Q: What does PET-OMAD-S (machine-learned potential) give for the V_Ta[0] defect in Ta2PdS6 (space group C2/m) (27-atom cell, chemical potentials of the pure elements) (remark: doubtful: it includes the strain energy of another functional's geometry)?
A: The energy of formation is 6.67 eV.

Task: estimate the PBE result for the V_Co[0] defect in FeCoB2 (space group Pmn2_1) (32-atom cell, chemical potentials of the pure elements).
Answer: energy of formation 1.65 eV

Task: estimate the PBE result for the V_Si[0] defect (next to 2 Ge, 3 Si and 5 W) in ordered WGe0.5Si1.5 (space group Cmmm) (24-atom cell, chemical potentials of the pure elements) (remark: doubtful: it includes the strain energy of another functional's geometry).
Answer: energy of formation 1.89 eV

Q: What does optB88-vdW give for the Li_Ta[0] defect in Li2TaNbO6 (space group R3) (40-atom cell, chemical potentials of the pure elements) (remark: doubtful: it includes the strain energy of another functional's geometry)?
A: The energy of formation is 12.51 eV.

Q: What does SCAN give for the O_i[0] defect in cadmium sulfide (space group I-4m2) ((001) biaxial strain ε = +2%, 32-atom cell, Cd-rich limit) (remark: doubtful: it includes the strain energy of another functional's geometry)?
A: The energy of formation is -0.09 eV.

Task: estimate the PET-OMat-S (machine-learned potential) result for the V_N[0] defect in TaW2N3 (space group R32) (24-atom cell, chemical potentials of the pure elements).
Answer: energy of formation 1.59 eV

Q: What does LDA give for the V_W[0] defect in NbWSe2Te2 (space group P-6m2) (24-atom cell, chemical potentials of the pure elements) (remark: doubtful: it includes the strain energy of another functional's geometry)?
A: The energy of formation is 2.53 eV.

Task: estimate the MACE-MPA-0 (machine-learned potential) result for the V_Te[0] defect in a sheet of TiSTe (36-atom simulation cell, biaxially strained in-plane by +3%, relative to the pure elements).
Answer: energy of formation 0.94 eV

Q: What does SevenNet-0 (machine-learned potential) give for the Zr_Ge[0] defect (site 2 of 2) in HfZrGe2O8 (space group I-4) (24-atom cell, chemical potentials of the pure elements)?
A: The energy of formation is -4.26 eV.

Q: What does optB88-vdW give for the V_Ge[0] defect (site 3 of 3) in ordered Si0.25Ge0.75 (space group P-6m2) (32-site supercell, μ_Si at the Si-rich limit) (remark: doubtful: it includes the strain energy of another functional's geometry)?
A: The energy of formation is 1.54 eV.

Q: What does PW91 give for the V_O[0] defect (site 4 of 6) in MgZn5O6 (space group P3m1) (36-atom cell, chemical potentials of the pure elements)?
A: The energy of formation is 4.07 eV.

Task: estimate the AM05 result for the Li_i[0] defect in zinc sulfide (space group I-4m2) ((001) biaxial strain ε = -1.5%, 32-atom cell, Zn-rich limit) (remark: doubtful: it includes the strain energy of another functional's geometry).
Answer: energy of formation 0.90 eV

Task: estimate the r2SCAN result for a neutral H interstitial in WMoSe4 (space group P-3m1) (36-atom cell, from the pure elements) (remark: doubtful: it includes the strain energy of another functional's geometry).
Answer: energy of formation 1.37 eV

Q: What does PET-OMat-S (machine-learned potential) give for the V_Ge[0] defect in zinc metagermanate ilmenite (40-atom cell, chemical potentials of the pure elements)?
A: The energy of formation is 9.70 eV.

Task: estimate the LDA result for the Si_Mo[0] defect in MoGeSi (space group I4mm) (27-atom cell, chemical potentials of the pure elements) (remark: doubtful: it includes the strain energy of another functional's geometry).
Answer: energy of formation 4.63 eV

Q: What does r²SCAN+D3(BJ)-ATM give for the Ta_Ti[0] defect in TiTaAlC (space group P6_3mc) (32-atom cell, chemical potentials of the pure elements)?
A: The energy of formation is 0.47 eV.

Q: What does PBE give for the V_N[0] defect (next to 1 Ge and 2 Si) in ordered Ge0.5Si2.5N4 (space group I-4) (28-atom cell, chemical potentials of the pure elements)?
A: The energy of formation is 3.96 eV.

Q: What does PBE give for the V_Se[0] defect in lanthanum copper oxyselenide (space group P4/nmm) (32-atom cell, chemical potentials of the pure elements)?
A: The energy of formation is 2.46 eV.

Task: estimate the r2SCAN result for the V_Ca[0] defect in rutile-type calcium bromide (space group P4_2/mnm) (24-site supercell, μ_Br at the Br-rich limit).
Answer: energy of formation 2.07 eV

Q: What does PBE give for the V_As[0] defect in ordered InAs0.25P0.75 (space group P-43m) (32-atom cell, chemical potentials of the pure elements)?
A: The energy of formation is 2.59 eV.

Q: What does LDA give for a neutral Cu vacancy (site 1 of 2) in 4H-Cu (space group P63/mmc) (36-atom cell, from the pure elements) (remark: doubtful: it includes the strain energy of another functional's geometry)?
A: The energy of formation is 1.67 eV.

Q: What does PBEsol give for the Ge_Mo[0] defect (site 2 of 2) in W2Mo2GeSi7 (space group Pm) (24-atom cell, chemical potentials of the pure elements)?
A: The energy of formation is 5.54 eV.

Q: What does MACE-MPA-0 (machine-learned potential) give for a neutral Cu vacancy in IrCuAl4 (space group I422) (24-atom cell, from the pure elements)?
A: The energy of formation is 0.91 eV.

Task: estimate the PBEsol result for a neutral Al interstitial in GaAl5P6 (space group Pm) (24-atom cell, from the pure elements).
Answer: energy of formation 3.09 eV